crystal & space group & system & theory & remark & result \\
\hline
monoclinic PoCl & C2/m, #12 & +0.75% isotropic strain within the (001) plane & HSE06+D3(BJ) & - & min. optical phonon freq. at Γ (imag. as negative) 33.65 cm^-1 \\
cubic barium calcium oxide BaCa$_3$O$_4$ & Pm-3m, #221 & - & r²SCAN+D3(BJ)-ATM & - & average electronic part of the relative permittivity 3.661; n$_{avg}$ (long-wavelength limit, mean over directions) 1.913; birefringence (n$_e$ − n$_o$) 0.000 \\
orthorhombic intermetallic Ta$_4$NbW & Amm2, #38 & - & revTPSS & - & N(E) within ~0.4 eV of E$_F$ 1.144 states/eV per atom \\
cubic intermetallic ScIn$_3$ & Fm-3m, #225 & - & DFT (r2SCAN) & - & volumetric mass density 6.653 g cm⁻³; average nearest-neighbor distance 3.160 Å; cell length a 7.298 Å; average of the 8 shortest interatomic distances from the In site 3.160 Å \\
tetragonal In$_2$BPSb$_2$ & I-4m2, #119 & - & DFT (r2SCAN) & - & volume 26 Å³ per atom \\
triclinic Ag$_2$ScGaSSe$_3$ & P1, #1 & - & PBE0 & - & calculated electronic band gap 3.2 eV \\
trigonal Ge$_3$Ga$_3$Sb$_3$Se$_2$S & P31m, #157 & - & r²SCAN+D3(BJ) & - & volume 27 Å³ per atom \\
triclinic Na$_2$TlBiI$_3$Br$_3$ & P1, #1 & - & DFT (r2SCAN) & - & average distance from Br to its 4 nearest neighbors 3.122 Å \\
rhombohedral ZrSH$_2$ & R3m, #160 & - & MACE-MPA-0 (machine-learned potential) & - & volume 11 Å³ per atom \\
trigonal intermetallic NiIr$_2$ & P-3m1, #164 & - & PBEsol+DMFT & - & largest local d moment surviving at long times in the paramagnet 0.162 μ_B; largest instantaneous d-shell magnetic moment 1.050 μ_B; mass enhancement factor 1.281 \\
triclinic Ag$_2$InAlO$_2$Se$_2$ & P1, #1 & - & MACE-MPA-0 (machine-learned potential) & without LO-TO splitting & highest Γ-point phonon frequency 750 cm^-1 \\
rhombohedral Hg$_4$ZnSe$_2$Te$_3$ & R3m, #160 & -2% isotropic strain within the (11-20) plane & DFT (r2SCAN) & without LO-TO splitting & highest Γ-point phonon frequency 185 cm^-1 \\
monoclinic cesium sodium indium chloride Cs$_2$NaInCl$_4$ & P2/m, #10 & - & DFT (PBEsol) & - & polycrystalline transverse sound velocity 1.462 km s⁻¹; Debye temperature from elastic constants 151.7 K \\
tetragonal LiYO2 & I41/amd & - & DFT (r2SCAN) & doubtful & m$_h$* (harmonic average over directions) 0.943 mₑ \\
cubic iridium gallium germanide IrGaGe & F-43m, #216 & fixed CoGaGe cell & vdW-DF3-opt2 & - & N(E) within ~0.2 eV of E$_F$ 0.489 states/eV per atom; mean magnitude of the group velocity on the Fermi surface 8.165 10⁵ m/s \\
SrCr2C2 & I4/mmm & +1% biaxial strain in the (001) plane & DFT-LDA & - & N(E) within ~0.2 eV of E$_F$ 0.866 states/eV per atom; highest spin moment of any atom 0.000 μ_B; energy relative to the unstrained structure 2.053 meV/atom; average in-plane stress (tensile positive) 2.860 GPa \\
orthorhombic intermetallic YZrCu$_2$ & Amm2, #38 & - & r²SCAN+SOC & - & N(E) within ~0.2 eV of E$_F$ 1.040 states/eV per atom; mean magnitude of the group velocity on the Fermi surface 2.068 10⁵ m/s \\
trigonal tantalum vanadium nitride TaVN$_2$ & P321, #150 & - & DFT (r2SCAN) & - & N(E) within ~0.4 eV of E$_F$ 0.266 states/eV per atom \\
tetragonal zirconium selenide Zr$_2$Se & P4/nmm, #129 & - & DFT (PBEsol) & - & N(E) within ~0.2 eV of E$_F$ 0.727 states/eV per atom; directionally averaged bare plasma frequency 3.426 eV; unscreened plasma energy in the basal plane 3.802 eV; c-axis Drude plasma frequency 2.513 eV; ⟨ρλ⟩ (orientational average) 16.03 10⁻¹⁶ Ω m²; ρ$_{0λ}$ within the basal plane 13.64 10⁻¹⁶ Ω m² \\
triclinic Cu$_2$GaAlSeS$_3$ & P1, #1 & - & DFT-LDA & - & average electron effective mass 0.15 mₑ \\
rhombohedral magnesium gallium hafnium oxide MgGa$_2$HfO$_6$ & R3, #146 & +2.4% uniaxial deformation along [11-20], cell otherwise fixed & hybrid DFT (HSE06) & - & calculated electronic band gap 5.2 eV \\
CsNaGe2H6 & Pm & - & PET-OMat-S (machine-learned potential) & - & formation energy -0.1 eV atom⁻¹ \\
SbAsP6 & R3 & - & DFT (r2SCAN) & - & volume 22 Å³ per atom \\
Na2CdSiS3Te & Cm & - & DFT (r2SCAN) & doubtful & m$_h$* (harmonic average over directions) 0.992 mₑ \\
orthorhombic Rb$_2$VCl$_3$F & Immm, #71 & - & SCAN+rVV10 & not the ground state & highest spin moment of any atom 2.659 μ_B \\
tetragonal indium aluminum phosphide In$_3$Al$_2$P$_5$ & I-4m2, #119 & - & DFT (PBEsol) & without LO-TO splitting & highest Γ-point phonon frequency 422 cm^-1 \\
orthorhombic hafnium vanadium iridium oxide Hf$_2$VIrO$_8$ & Cmm2, #35 & - & PET-MAD-S 1.6 (machine-learned potential) & without LO-TO splitting & highest Γ-point phonon frequency 776 cm^-1 \\
RuCu2 & I4/mmm & - & DFT (PBEsol) & - & N(E) within ~0.2 eV of E$_F$ 0.802 states/eV per atom; mean magnitude of the group velocity on the Fermi surface 4.219 10⁵ m/s; directionally averaged bare plasma frequency 6.533 eV; unscreened plasma energy in the basal plane 7.491 eV; c-axis Drude plasma frequency 3.977 eV; ⟨ρλ⟩ (orientational average) 6.305 10⁻¹⁶ Ω m² \\
hexagonal intermetallic Ti$_2$In & P6$_3$/mmc, #194 & - & MS2 & - & N(E) within ~0.2 eV of E$_F$ 1.232 states/eV per atom \\
monoclinic AuGeAs$_2$ & C2/m, #12 & +3% biaxial strain in (100), no Poisson relaxation & DFT (r2SCAN) & - & min. optical phonon freq. at Γ (imag. as negative) 23.26 cm^-1 \\
triclinic YPSe$_4$ & P-1, #2 & pressure: 0.5 GPa & DD-PBE0 & - & calculated electronic band gap 2.1 eV \\
BaVPO6 & P312 & - & G0W0+BSE & - & binding energy E$_b$ of the lowest-energy direct exciton 1.106 eV \\